Simulation summary

- wurtzite BeO in P63mc, boron on the beryllium site (B_Be), charge state +1, C_3v symmetry: r²SCAN mean distance from B to 4 O neighbours (for the defect's B) 1.508 Å, net spin moment 0 μB